crystal, symmetry, functional, cell volume per atom [A^3/atom]
Mo2 Pd3, "I4/mmm, no. 139", r²SCAN, 15.0